ωB97M-V/SMD//B3LYP-D4 with no outer waters gives aqueous [Sb(NH2OH)(OH)3] (seesaw, singlet, ligand bound by 1 amine N, protonated at O on N; ligand, in any protonation state: hydroxylamine) a Sb–ligand Wiberg bond order (amine N donor) of 0.23, a lowest Sb–OH WBI of 0.62 and a maximum Sb–OH Wiberg bond index of 0.69.